Computed values

* RbNaZnS2 [No. 15]: r²SCAN+D3(BJ)-ATM (remark: doubtful: it includes the strain energy of another functional's geometry) ΔH_f -1.27 eV/atom
* Hf3TaNb2Au2 [I4mm]: LDA (remark: doubtful: it includes the strain energy of another functional's geometry) ΔH_f -0.24 eV/atom
* NbVO5 [No. 62]: HSE06 ΔH_f -2.62 eV/atom
* BaCaZnSn [No. 216]: SCAN+rVV10 (remark: doubtful: it includes the strain energy of another functional's geometry) ΔH_f -0.51 eV/atom
* palladium diphosphide [No. 15]: r2SCAN ΔH_f -0.50 eV/atom
* Ti4GaN2S [P-6m2]: HSE06 ΔH_f -1.48 eV/atom
* Mg2SiSe4 [No. 121]: PBEsol ΔH_f -0.86 eV/atom
* ordered AlP0.6Sb0.4 [No. 160]: PBEsol+D3(BJ) (remark: doubtful: it includes the strain energy of another functional's geometry) ΔH_f -0.24 eV/atom
* Nb3HfCN3 [P4mm]: MS1 ΔH_f -1.04 eV/atom
* HfTa3Pd2Si4 [No. 8]: optB88-vdW (remark: doubtful: it includes the strain energy of another functional's geometry) ΔH_f -0.53 eV/atom
* Hg3BeSe2Te2 [R3m]: optPBE-vdW ΔH_f -0.09 eV/atom
* CdHg2Cu2Te5 [R3m]: LDA (remark: doubtful: it includes the strain energy of another functional's geometry) ΔH_f -0.05 eV/atom